We ran r2SCAN+rVV10 on r2SCAN geometries on an extra Zn atom in H-free amorphous silicon oxycarbide with 9% C (0 charge state, average over supercells) (remark: not checked against measurements; the glass is a bond-switching model; a lower path may be missing) and found that its barrier to diffuse 10 Å from its lowest-energy site is 1.59 eV. When an Cu atom inserted into amorphous Si4O5N2 (+1 charge state, average over supercells) is calculated with r2SCAN+rVV10 on r2SCAN geometries (remark: not checked against measurements; a learned potential made the glass), the barrier to diffuse 10 Å from its lowest-energy site is 1.81 eV. When an Na atom inserted into amorphous CaMgSi2O6 (+1 charge state, average over supercells) is calculated with r2SCAN meta-GGA (remark: not checked against measurements; a learned potential made the glass), the barrier to diffuse 10 Å from its lowest-energy site is 1.87 eV. When an Cu atom inserted into amorphous Ge2As3Se5 (+1 charge state, average over supercells) is calculated with DD-PBE0 on r2SCAN geometries (remark: not checked against measurements; a learned potential made the glass; the guest binds to a flaw of the glass in some cells), the barrier to diffuse 10 Å from its lowest-energy site is 0.86 eV. When low-density a-SiO2 with one extra Cu atom (+1 charge state, average over supercells) is calculated with PBEsol on r2SCAN geometries (remark: not checked against measurements; the glass is a bond-switching model), the barrier to diffuse 10 Å from its lowest-energy site is 0.79 eV. When an extra Cu atom in amorphous CaMgSi2O6 (charge 0, mean over cells) is calculated with r2SCAN meta-GGA (remark: not checked against measurements; a learned potential made the glass), the barrier to diffuse 10 Å from its lowest-energy site is 1.30 eV. We ran r2SCAN meta-GGA on an Ir atom inserted into amorphous HfO2 (+1 charge state, average over supercells) (remark: not checked against measurements; a learned potential made the glass; a lower path may be missing) and found that its barrier to diffuse 10 Å from its lowest-energy site is 3.87 eV. We ran r2SCAN meta-GGA on an Zn atom inserted into amorphous Al2O3 (+2 charge state, average over supercells) (remark: not checked against measurements; a learned potential made the glass; a lower path may be missing) and found that its barrier to diffuse 10 Å from its lowest-energy site is 2.65 eV. We ran DD-PBE0 on r2SCAN geometries on an extra Mg atom in amorphous hydrogenated SiC (SiC:H) containing 42% H (0 charge state, average over supercells) (remark: not checked against measurements; the glass is a bond-switching model) and found that its barrier to diffuse 10 Å from its lowest-energy site is 2.50 eV. When an Co atom inserted into amorphous SiO2 (+1 charge state, average over supercells) is calculated with r2SCAN+rVV10 on r2SCAN geometries (remark: the same calculation in r2SCAN missed its lab check; a learned potential made the glass), the barrier to diffuse 10 Å from its lowest-energy site is 0.64 eV. When an extra Sr atom in amorphous Si3N4 (charge 0, mean over cells) is calculated with HSE06 on r2SCAN geometries (remark: not checked against measurements; a learned potential made the glass; the guest binds to a flaw of the glass in some cells; a lower path may be missing), the barrier to diffuse 10 Å from its lowest-energy site is 6.43 eV. When an Al atom inserted into amorphous AlN (+3 charge state, average over supercells) is calculated with PBEsol on r2SCAN geometries (remark: not checked against measurements; a learned potential made the glass; a lower path may be missing), the barrier to diffuse 10 Å from its lowest-energy site is 3.40 eV. When an Ru atom inserted into amorphous La2Si2O7 (+2 charge state, average over supercells) is calculated with PBEsol on r2SCAN geometries (remark: not checked against measurements; a learned potential made the glass), the barrier to diffuse 10 Å from its lowest-energy site is 2.65 eV. We ran r2SCAN meta-GGA on an La atom inserted into amorphous Al2SiO5 (+3 charge state, average over supercells) (remark: not checked against measurements; a learned potential made the glass; a lower path may be missing) and found that its barrier to diffuse 10 Å from its lowest-energy site is 4.23 eV. When an interstitial Mg atom in organosilicate glass (SiCOH) with one methyl per three Si atoms (+2 charge state, average over supercells) is calculated with DD-PBE0 on r2SCAN geometries (remark: not checked against measurements; the glass is a bond-switching model), the barrier to diffuse 10 Å from its lowest-energy site is 1.74 eV.